First-principles data

rhombohedral bismuth ferrite in R3c, #161 | r²SCAN+U | density 8.29 g/cm³ | energy above competing phases 4 meV/atom; vs measured: density 8.31 g/cm³ (polycrystal, pycnometer)
spinel manganese gallate | r²SCAN+U | density 5.68 g/cm³ | energy above competing phases -48 meV/atom